DFT results

Compound  Space group  Functional  Shear modulus μ [GPa]  Tensile modulus [GPa]  Poisson's ratio  Volumetric mass density [g/cm³]  B [GPa]  Universal anisotropy index A^U
Ti6BBi2  P-62m  DFT (r2SCAN)  68.1  171  0.26  7.55  117  0.09
La3AsP2  I4/mmm  r2SCAN+rVV10  47.2  117  0.24  5.42  75.7  0.67
Ti6ZnSb2  P-62m  DFT (r2SCAN)  64.1  164  0.28  6.13  120  0.20
CaCo2Ga3  P6/mmm  DFT (r2SCAN)  59.5  149  0.25  6.37  98.4  0.07